| compound | case | theory | remark | result |
|---|---|---|---|---|
| Ge_2O≡Ge dangling bond near the Ge(001)/Al2O3 interface | 0.8 Å deep in Ge, interface 1, top Al2O3/Ge(001) interface | TASK | one site in one model; one charge is only metastable; the same calculation in HSE06 failed its lab check on Si and SiC | (+1/0) charge transition level above the Ge VBM -0.64 eV; (0/-1) charge transition level above the Ge VBM -0.12 eV |
| O dangling bond (single Ge back-bond) near GeO2 on Ge(001), model no. 2 | in the amorphous GeO2, 4.3 Å away from interface 2 | TASK | one site in one model; one charge is only metastable; the same calculation in HSE06 missed its lab check | (0/-1) charge transition level above the Ge VBM -1.29 eV |
| a Ge dangling bond (backed by three Ge) near the interface of HfO2 on Ge(001) | 0.4 Å into the Ge from interface 1, the upper (001) face of Ge against HfO2 | r2SCAN | one site in one model; one charge is only metastable; a nearby site is lower; a lower state of another sort isn't counted; the same calculation in HSE06 failed its lab check on Si and SiC | (+1/0) charge transition level above the Ge VBM -0.53 eV |